transition-state theory on HSE06-D3(BJ)//r2SCAN+rVV10 gives bis(ethylcyclopentadienyl)ruthenium adsorbed on a full inhibitor layer of (3-aminopropyl)triethoxysilane (bound by APTES + H* → SiC7H18NO2* + C2H6O; 1.4 per nm²) on a-SiO₂ slab with 4.1 surface OH per nm² (1.45 nm² supercell, gas pressure 10 Pa) (remark: not checked against measurements; one patch of a glass that a learned potential made; the slab has a lower form; with estimated vibrations) a log10 of the equilibrium fractional coverage by the intact molecule, ignoring reactions (250 °C) of -6.6.